{"formula": "adsorbate-free Mo (110) facet", "case": "In atom (bonded to 3 C, and to 3 Mo of the surface) of intact adsorbed InMe3, coverage 0.89 per nm²", "xc": "RPBE ΔSCF on r2SCAN+rVV10 geometries", "remark": "its lab check passed, but had no case like this; partly dissociated, with a bond stretched by over 18%; its calibration, in a metal, may not carry over; at best metastable, as a reacted form is lower", "EB(In 3d5/2) (EF = 0, calibrated to one experimental line) [eV]": 443.53}
{"formula": "amorphous InGaZnO4 with 6.9 OH groups/nm²", "case": "surface In atom (bonded to 4 O, and to 2 F of the adsorbate; 1.2 Å below the adsorbate-free surface's top heavy atom) beside reacted ClF3 (split into ClF2O (with O from the slab, on In) and F (on In)), coverage 0.86 per nm²", "xc": "PBEsol ΔSCF on r2SCAN+rVV10 geometries", "remark": "its lab check passed, but had no case like this; one small patch, and a learned potential made the glass; the surface is metastable, as it has a lower form; its calibration, in a metal, may not carry over; other products may be lower", "indium 3d5/2 ionisation energy referred to the adsorbate-free surface's vacuum level after calibration against a single measured line [eV]": 449.15}
{"formula": "α-cristobalite SiO2(101) with 4.9 single silanols per nm²", "case": "In atom (in CH4InO; bonded to O and C, and to 2 O of the surface) of the adsorbed product of the step O-InMe2* + H2O → O-InMe(OH)* + CH4 (earlier: InMe3 binds at O-H and loses Me as CH4), coverage 0.61 per nm²", "xc": "HSE06 ΔSCF on r2SCAN+rVV10 geometries", "remark": "its lab check passed, but had no case like this; its calibration, in a metal, may not carry over; the product may have lower forms", "indium 3d5/2 ionisation energy referred to the adsorbate-free surface's vacuum level after calibration against a single measured line [eV]": 451.14}
{"formula": "clean InP(110)", "case": "surface In atom (bonded to 3 P, and to N of the adsorbate; 0.1 Å below the adsorbate-free surface's top heavy atom; one of 2 alike) beside the adsorbed product of the step Hf(NMe2)4 → Hf(NMe2)3* + NMe2*, coverage 0.68 per nm²", "xc": "HSE06 ΔSCF on r2SCAN+rVV10 geometries", "remark": "its lab check passed, but had no case like this; its calibration, in a metal, may not carry over; the product may have lower forms", "indium 3d5/2 ionisation energy referred to the adsorbate-free surface's vacuum level after calibration against a single measured line [eV]": 448.92}
{"formula": "clean NiAl(110)", "case": "In atom (in C2H6In; bonded to 2 C, and to 2 Ni and 2 Al of the surface) of reacted InMe3 (split into C2H6In (on Al and Ni) and CH3 (on Al and Ni)), coverage 1.08 per nm²", "xc": "PBEsol ΔSCF on r2SCAN+rVV10 geometries", "remark": "its lab check passed, but had no case like this; its calibration, in a metal, may not carry over; other products may be lower", "EB(In 3d5/2) (EF = 0, calibrated to one experimental line) [eV]": 443.69}
{"formula": "bare InAs(110)", "case": "surface In atom (bonded to 3 As; 0.7 Å below the surface's top heavy atom; one of 6 alike)", "xc": "PBEsol ΔSCF on r2SCAN+rVV10 geometries", "remark": "its calibration, in a metal, may not carry over", "In 3d5/2 core ionization energy (vacuum-level reference, calibrated using one measured peak) [eV]": 449.20}
{"formula": "amorphous Al2O3 with 7.2 OH groups/nm²", "case": "In atom (bonded to 3 C, and to O of the surface) of intact adsorbed InMe3, coverage 0.90 per nm²", "xc": "HSE06 ΔSCF on r2SCAN+rVV10 geometries", "remark": "its lab check passed, but had no case like this; one small patch, and a learned potential made the glass; the surface is metastable, as it has a lower form; its calibration, in a metal, may not carry over; at best metastable, as a reacted form is lower; a bond of the surface opens", "indium 3d5/2 ionisation energy referred to the adsorbate-free surface's vacuum level after calibration against a single measured line [eV]": 448.49}
{"formula": "bixbyite-type In2O3(111) fluorinated to 10.1 F atoms/nm²", "xc": "HSE06 ΔSCF on r2SCAN+rVV10 geometries", "remark": "its lab check passed, but had no case like this; one of several forms of this termination; its calibration, in a metal, may not carry over", "In 3d5/2 core-electron binding energy (CEBE) in the slab interior at ~5 Å depth, referred to vacuum and anchored to one measured line [eV]": 450.62}
{"formula": "clean CoSi2(111) surface with Si–Co–Si trilayer termination", "case": "In atom (bonded to 3 Cl, and to Co and Si of the surface) of intact adsorbed InCl3, coverage 0.91 per nm²", "xc": "r2SCAN ΔSCF on r2SCAN+rVV10 geometries", "remark": "its lab check passed, but had no case like this; its calibration, in a metal, may not carry over; at best metastable, as a reacted form is lower", "EB(In 3d5/2) (EF = 0, calibrated to one experimental line) [eV]": 444.70}
{"formula": "hydroxyl-terminated wurtzite ZnO(0001) with bridging OH at a surface density of 5.6 nm⁻²", "case": "In atom (in C2H6In; bonded to 2 C, and to 2 O of the surface) of reacted InMe3 (split into C2H6In (on O) and CH3 (on Zn)), coverage 0.92 per nm²", "xc": "PBEsol ΔSCF on r2SCAN+rVV10 geometries", "remark": "its lab check passed, but had no case like this; the slab has an unscreened polarization field; the slab's own field lowers the top's lines by roughly 0.2 eV against the substrate's; its calibration, in a metal, may not carry over; other products may be lower", "indium 3d5/2 ionisation energy referred to the adsorbate-free surface's vacuum level after calibration against a single measured line [eV]": 447.52}
{"formula": "adsorbate-free Ru (0001) facet", "case": "In atom (in C2H6In; bonded to 2 C, and to 3 Ru of the surface) of the adsorbed product of the step InMe3 → InMe2* + Me*, coverage 0.99 per nm²", "xc": "PBEsol ΔSCF on r2SCAN+rVV10 geometries", "remark": "its lab check passed, but had no case like this; its calibration, in a metal, may not carry over; the product may have lower forms", "EB(In 3d5/2) (EF = 0, calibrated to one experimental line) [eV]": 443.46}
{"formula": "NH2/H-terminated Si(100)-(2×1) (one of each per dimer, all NH2 on the same side of the dimer row)", "case": "In atom (bonded to 3 C, and to N of the surface) of intact adsorbed InMe3, coverage 0.85 per nm²", "xc": "PBEsol ΔSCF on r2SCAN+rVV10 geometries", "remark": "its lab check passed, but had no case like this; its calibration, in a metal, may not carry over", "indium 3d5/2 ionisation energy referred to the adsorbate-free surface's vacuum level after calibration against a single measured line [eV]": 447.79}
{"formula": "clean NiSi(010) surface (indexed in Pnma with b as the shortest axis)", "case": "In atom (in CH3In; bonded to C, and to 2 Ni and 2 Si of the surface) of reacted InMe3 (split into CH3In (on Ni and Si) and 2 × CH3 (on Si)), coverage 0.89 per nm²", "xc": "r2SCAN ΔSCF on r2SCAN+rVV10 geometries", "remark": "its lab check passed, but had no case like this; the thin slab distorts; the surface is metastable, as it has a lower form; its calibration, in a metal, may not carry over; other products may be lower", "EB(In 3d5/2) (EF = 0, calibrated to one experimental line) [eV]": 443.83}
{"formula": "clean GaN(10-10)", "case": "In atom (in CH3In; bonded to C, and to N and Ga of the surface) of reacted InMe3 (split into CH3In (on Ga and N), CH3 (on N) and CH3 (on Ga)), coverage 1.01 per nm²", "xc": "HSE06 ΔSCF on r2SCAN+rVV10 geometries", "remark": "its lab check passed, but had no case like this; its calibration, in a metal, may not carry over; other products may be lower", "indium 3d5/2 ionisation energy referred to the adsorbate-free surface's vacuum level after calibration against a single measured line [eV]": 449.87}
{"formula": "gaseous (cyclopentadienyl)indium (InCp)", "case": "In atom (bonded to 5 C), isolated molecule", "xc": "RPBE ΔSCF on r2SCAN+rVV10 geometries", "remark": "its lab check passed, but lacked some of these elements; its calibration, in a metal, may not carry over", "In 3d5/2 core ionization energy (vacuum-level reference, calibrated using one measured peak) [eV]": 450.52}
{"formula": "gaseous triethylindium (InEt3)", "case": "In atom (bonded to 3 C), isolated molecule", "xc": "r2SCAN ΔSCF on r2SCAN+rVV10 geometries", "remark": "its lab check passed, but lacked some of these elements; its calibration, in a metal, may not carry over", "In 3d5/2 core ionization energy (vacuum-level reference, calibrated using one measured peak) [eV]": 450.13}
{"formula": "clean RuAl(110)", "case": "In atom (in ClIn; bonded to Cl, and to 2 Ru of the surface) of reacted InCl3 (split into ClIn (on Ru) and 2 × Cl (on Al and Ru)), coverage 1.00 per nm²", "xc": "PBEsol ΔSCF on r2SCAN+rVV10 geometries", "remark": "its lab check passed, but had no case like this; its calibration, in a metal, may not carry over; other products may be lower", "EB(In 3d5/2) (EF = 0, calibrated to one experimental line) [eV]": 443.85}
{"formula": "adsorbate-free Cu (111) facet", "case": "In atom (in C6H15InN; bonded to 2 C, and to 3 Cu of the surface) of reacted (3-dimethylaminopropyl)dimethylindium (split into C6H15InN (on Cu) and CH3 (on Cu)), coverage 1.14 per nm²", "xc": "r2SCAN ΔSCF on r2SCAN+rVV10 geometries", "remark": "its lab check passed, but had no case like this; its calibration, in a metal, may not carry over; other products may be lower", "EB(In 3d5/2) (EF = 0, calibrated to one experimental line) [eV]": 443.70}
{"formula": "adsorbate-free W (110) facet", "case": "In atom (in CH3In; bonded to C, and to 4 W of the surface) of reacted InMe3 (split into CH3In (on W) and 2 × CH3 (on W)), coverage 0.88 per nm²", "xc": "RPBE ΔSCF on r2SCAN+rVV10 geometries", "remark": "its lab check passed, but had no case like this; its calibration, in a metal, may not carry over; other products may be lower", "EB(In 3d5/2) (EF = 0, calibrated to one experimental line) [eV]": 443.51}
{"formula": "gaseous indium triiodide (InI3)", "case": "In atom (bonded to 3 I), isolated molecule", "xc": "HSE06 ΔSCF on r2SCAN+rVV10 geometries", "remark": "its lab check passed, but lacked some of these elements; its calibration, in a metal, may not carry over", "In 3d5/2 core ionization energy (vacuum-level reference, calibrated using one measured peak) [eV]": 452.47}